First-principles data

| crystal | functional | E_rel (start = 0) [eV] |
|---|---|---|
| Si: silicon with 1 O and 3 H added, in charge state −1, structure fad084 | PBEsol | -0.99 |